When indium gallium zinc oxide [No. 74] (carriers: electrons) is calculated with HSE06 with spin-orbit coupling where it matters, at 300 K, the n-type DOS effective mass md* at the HSE06 level is 0.25 m0. When AlScCO [No. 164] is calculated with HSE06 with spin-orbit coupling where it matters, at 300 K, the n-type DOS effective mass md* at the HSE06 level is 2.00 m0. We ran HSE06 with spin-orbit coupling where it matters, at 300 K on GaZnPS [No. 160] and found that its n-type DOS effective mass md* at the HSE06 level is 2.25 m0. When Pt3HgS4 [No. 14] (carriers: electrons) is calculated with HSE06 with spin-orbit coupling where it matters, at 300 K, the n-type DOS effective mass md* at the HSE06 level is 1.59 m0. We ran HSE06 with spin-orbit coupling where it matters, at 300 K on SnBeP2 [No. 115] and found that its n-type DOS effective mass md* at the HSE06 level is 0.28 m0. We ran HSE06 with spin-orbit coupling where it matters, at 300 K on GeSbSe [No. 52] (carriers: electrons) and found that its n-type DOS effective mass md* at the HSE06 level is 0.81 m0. We ran HSE06 with spin-orbit coupling where it matters, at 300 K on Nb2NaRbSe4 [No. 194] (carriers: electrons) and found that its n-type DOS effective mass md* at the HSE06 level is 4.06 m0. We ran HSE06 with spin-orbit coupling where it matters, at 300 K on ScSbSe3 [No. 87] (carriers: electrons) and found that its n-type DOS effective mass md* at the HSE06 level is 1.63 m0.